DFT results

## [SiO2(C6H5O3)(OH)]²⁻(aq), tetrahedral, singlet, ligand bound by 1 phenolic O; ligand, in any protonation state: maltolate
ωB97M-V/SMD//B3LYP-D4 with no outer waters results
Si–O (ligand phenolic) Wiberg bond order: 0.51
Wiberg bond index between silicon and the oxo oxygen: 1.02
Wiberg bond index (WBI) between Si and the hydroxo ligand: 0.61